Task: estimate the HSE06 result for HfScCo in Ima2 (remark: doubtful).
Answer: Sc2Co–Hf2Co mixing energy (I4/mcm endmembers as reference) 32.51 meV atom⁻¹